Computed values

Ga₈Pd₃Sr₃ (C2/m); r²SCAN; interband contribution to ε2 at 3 eV 11; interband contribution to ε2 at 5 eV 6.1
As₃FSr₆ (Cmc2₁); r2SCAN+rVV10; shortest Sr–F distance 2.47 angstrom; shortest Sr–As distance 3.08 angstrom
F₁₂IrSbXe (Cc); r2SCAN+rVV10; average Bader volume of Ir 10.9 Å^3; average Bader volume of Sb 8.3 Å^3; average Bader volume of Xe 32.1 Å^3; average Bader volume of F 14.7 Å^3
CuInLa₂ (P4/mmm); r²SCAN; volume scaling exponent of the magnetic moment -0.42; bulk modulus (K) 51.5 GPa
CaIn₈Mg₂ (C2/m); r²SCAN; volume-normalised absorption cross-section of a small spherical particle in water over 400–700 nm 6.1 μm²/μm³; volume-normalised absorption cross-section of a small spherical particle in water over 700–1350 nm 1.5 μm²/μm³
I₄SnSr₄ (C2/m); r2SCAN+rVV10; V/N 42.2 Å³/atom
Co₂Ga₉La (P6/mmm); r²SCAN; ⟨ε2^inter⟩ (800–2500 nm) 39
IrYZn (P6̄2m); r²SCAN; reflectivity for light of wavelength 450 nm 57 %; reflectivity for light of wavelength 550 nm 56 %; reflectivity for light of wavelength 633 nm 58 %; reflectivity for light of wavelength 650 nm 59 %
C₄H₂O₃ (P2₁2₁2₁); r2SCAN + spin-orbit coupling; valence-band spin splitting Δv 0.00 meV; spin splitting of the conduction band 0.00 meV
AgCl₅Pb₂ (C2/c); r2SCAN+rVV10; average Bader volume of Ag 18.6 Å^3; average Bader volume of Pb 22.9 Å^3; average Bader volume of Cl 27.3 Å^3
AtHRa (P4/nmm); r2SCAN+rVV10; shortest Ra–H distance 2.81 angstrom; shortest H–At distance 3.68 angstrom
Co₈Fe₃Ga₄Mn (R3̄m); r²SCAN; g(EF) 0.42 per eV per atom
AgOsOCl4 (P-1), 189Os Mössbauer spectrum; r2SCAN+rVV10; mean isomer shift δ (vs. ¹⁸⁹Ir source) 0.26 mm/s
RaAl2O(BO3)2 (R32); r²SCAN; convex hull distance ΔE_hull 16 meV/atom; cohesive energy per atom 6.45 eV atom⁻¹; mass density 3.74 g/cm³; DFT+SOC formation energy -3.035 eV atom⁻¹
Ag₅AlPd₆ (Cmmm); r²SCAN; interband contribution to ε2 at 3 eV 8.7; interband contribution to ε2 at 5 eV 4.5
C₁₂H₁₂CdO₆ (C222₁); r2SCAN+rVV10 shifted to the HSE06 gap; refractive index along the a axis at 589 nm 2.07; refractive index for 589 nm light polarised parallel to the b-axis 1.87; RI at 589 nm (along c) 1.89